Calculations on MgPb₄Te₂SSe₂ in I4mm with DFT-HSE06 yield a formation energy referenced to the I4mm phases of Pb₄MgS₃Se₂ and Pb₄MgTe₃Se₂ of 33.25 meV atom⁻¹. With SCAN+rVV10, we obtain for Mg₂Pb₈Te₅SSe₄ in Amm2 (remark: doubtful: it includes the strain energy of another functional's geometry) a formation energy referenced to the I4mm phases of Pb₄MgS₃Se₂ and Pb₄MgTe₃Se₂ of 18.99 meV atom⁻¹.